First-principles data

[DFT-PBEsol] MnNbSi₂ (P2₁), +1.6% [010] uniaxial strain, lateral dimensions fixed: electronic density of states near the Fermi level (within about 0.2 eV) = 0.681 states/eV per atom, spin polarisation in the vicinity of the Fermi level = 2.68 %, maximum site-projected spin moment = 1.168 Bohr magnetons, total energy per atom referenced to zero strain = 3.637 meV atom⁻¹, uniaxial stress σ (positive in tension) = 5.206 GPa